Computed values

Within HSE06, interstitial H next to interstitial O in 4H-SiC (P63mc) (4H polytype, charge 0, spin 1/2, about C1 symmetry, nucleus: C with 4 Si at 1.87 to 1.90 Å, 4.57 Å from the atom with the most spin) (remark: this charge is never the stable one) is found to have an isotropic ¹³C hyperfine coupling a of 23.9 MHz, an axial ¹³C hyperfine coupling b (A∥ = a + 2b) of 1.20 MHz, a net spin on the atom (in its Voronoi cell) of 0.014 electrons, a net s spin on the atom (in its PAW sphere) of 0.003 electrons and a net p spin on the atom (in its PAW sphere) of 0.006 electrons.